Q: What does AM05 give for Cd₂Au₂ScY (P4/mmm) (biaxially strained by +3% in the (110) plane)?
A: The DOS within ~0.2 eV of EF is 0.528 states/eV per atom.